{"formula": "YMg2Au3", "sg": "P-3m1", "xc": "r²SCAN", "spectral extent of optical hyperbolicity [eV]": 0.00, "average interband ε₂ between 800 and 2500 nm": 47}
{"formula": "Ag6Ga8Sn", "sg": "#148", "xc": "r²SCAN", "spectral extent of optical hyperbolicity [eV]": 0.00, "average interband ε₂ between 800 and 2500 nm": 85}
{"formula": "Y2AuZn", "sg": "#6", "xc": "r²SCAN", "spectral extent of optical hyperbolicity [eV]": 0.00, "average interband ε₂ between 800 and 2500 nm": 39}
{"formula": "Rb3AuPo", "sg": "#176", "xc": "r2SCAN+rVV10", "spectral extent of optical hyperbolicity [eV]": 1.10, "average interband ε₂ between 800 and 2500 nm": 0.67}
{"formula": "Sr4Sn5Ge2", "sg": "P2/m", "xc": "r²SCAN", "spectral extent of optical hyperbolicity [eV]": 0.00, "average interband ε₂ between 800 and 2500 nm": 33}
{"formula": "Ga4Al", "sg": "P4/mmm", "xc": "r²SCAN", "spectral extent of optical hyperbolicity [eV]": 0.00, "average interband ε₂ between 800 and 2500 nm": 68}
{"formula": "Ba2Pt4CuIn3", "sg": "#115", "xc": "r²SCAN", "spectral extent of optical hyperbolicity [eV]": 0.00, "average interband ε₂ between 800 and 2500 nm": 32}
{"formula": "IrAu2Zn8", "sg": "Immm", "xc": "r²SCAN", "spectral extent of optical hyperbolicity [eV]": 0.00, "average interband ε₂ between 800 and 2500 nm": 44}
{"formula": "Pd8Ge2Te", "sg": "#12", "xc": "r²SCAN", "spectral extent of optical hyperbolicity [eV]": 0.00, "average interband ε₂ between 800 and 2500 nm": 37}
{"formula": "Ba2Au3Zn4Ga", "sg": "P-4m2", "xc": "r²SCAN", "spectral extent of optical hyperbolicity [eV]": 0.00, "average interband ε₂ between 800 and 2500 nm": 40}
{"formula": "CaPtP", "sg": "#109", "xc": "r²SCAN", "spectral extent of optical hyperbolicity [eV]": 0.00, "average interband ε₂ between 800 and 2500 nm": 26}
{"formula": "Sc8C3OSe4", "sg": "R-3m", "xc": "r²SCAN", "spectral extent of optical hyperbolicity [eV]": 0.25, "average interband ε₂ between 800 and 2500 nm": 1.1}
{"formula": "CaMgIn2", "sg": "Pnma", "xc": "r²SCAN", "spectral extent of optical hyperbolicity [eV]": 0.00, "average interband ε₂ between 800 and 2500 nm": 40}
{"formula": "CaNi2Al3", "sg": "#191", "xc": "r²SCAN", "spectral extent of optical hyperbolicity [eV]": 0.00, "average interband ε₂ between 800 and 2500 nm": 28}
{"formula": "SrLa2Ge6", "sg": "#191", "xc": "r²SCAN", "spectral extent of optical hyperbolicity [eV]": 0.00, "average interband ε₂ between 800 and 2500 nm": 35}
{"formula": "Sc2Cu2Ga3", "sg": "#63", "xc": "r²SCAN", "spectral extent of optical hyperbolicity [eV]": 0.00, "average interband ε₂ between 800 and 2500 nm": 36}